Computed values

| Compound | Space group | Functional | Result |
|---|---|---|---|
| HfNb4Ir5 | P4/mmm | r2SCAN | plasma energy 6.86 eV; square root of the mean-square Fermi velocity 6.33 ×10⁵ m/s; ρ0 × λ 7.03 ×10⁻¹⁶ Ω m²; lowest plasma frequency ωp 6.33 eV; highest plasma frequency ωp in any direction 7.11 eV; figure of merit ρλ along the optimal transport axis 6.34 ×10⁻¹⁶ Ω m² |
| CsAlP2TeS6 | C2 | r2SCAN+rVV10 | energy spacing of the two uppermost valence bands 0.20 eV |